## FeNi5 (P-62m)
MACE-MPA-0 (machine-learned potential) results
volume: 11 Å³/atom